Simulation summary

r2SCAN predicts that interstitial Ni diffusion in gallium nitride GaN (net charge 0) has a ΔEm for migration in the (0 0 1) plane of 0.91 eV and an upper bound on the 3D migration barrier of 1.88 eV.